First-principles data

According to DFT (r2SCAN), the (202̄1) surface plane of BaPt₃Cu₂ (P6/mmm) has a surface energy γ of 1.42 J/m^2.

At the DFT (PBEsol) level, the (100) surface of UCo3Si2 (C2/m) shows a surface energy γ of 2.19 J/m^2.

According to r2SCAN+rVV10, the (001) surface plane of ordered Hg₀.₇₅Zn₀.₂₅Se (I4̄2m) (another cut) has a surface energy γ of 0.72 J/m^2.

At the DFT (r2SCAN) level, the (311) surface plane of AgPd₅S₈ (F4̄3m) shows a surface energy γ of 0.67 J/m^2.

According to r2SCAN+rVV10, the (101) surface plane of bismuthinite (Bi₂S₃) (Pnma) has a surface energy γ of 0.36 J/m^2.

According to DFT (r2SCAN), the (111) surface plane of CrB-type ScSi (Cmcm) has a surface energy γ of 1.29 J/m^2.

At the DFT (r2SCAN) level, the (100) surface plane of pyrite-type CdSe₂ shows a surface energy γ of 0.27 J/m^2.

At the DFT (r2SCAN) level, the (112) surface of Ti12SnSb3 (Pmmm) shows a surface energy γ of 1.68 J/m^2.

According to DFT (r2SCAN), the (101̄1) surface plane of Ce₂Ru₃Ir₃B₄ (P6/mmm) has a surface energy γ of 2.22 J/m^2.

At the DFT (r2SCAN) level, the (101̄1) surface plane of Chevrel-phase LaMo₆Se₈ shows a surface energy γ of 0.53 J/m^2.

According to DFT (r2SCAN), the (1̄12) surface plane of ordered Hf₀.₂₅Zr₀.₇₅O₂ (P1̄) has a surface energy γ of 1.38 J/m^2.

At the DFT (r2SCAN) level, the (112) surface plane of ScZn₈Si₇Sb₁₆ (I4̄) shows a surface energy γ of 0.64 J/m^2.

At the DFT (r2SCAN) level, the (212) surface plane of VCrIr₂ (P4/mmm) shows a surface energy γ of 2.68 J/m^2.

According to DFT (r2SCAN), the (111̄) surface plane of wolframite-type NiMoO₄ has a surface energy γ of 0.87 J/m^2.

At the DFT (r2SCAN) level, the (112) surface of ScNi2Si2 (I4/mmm) (no spin) shows a surface energy γ of 1.87 J/m^2.

At the r2SCAN+rVV10 level, the (110) surface plane of orthorhombic inverse perovskite Sr₃SiO shows a surface energy γ of 0.95 J/m^2.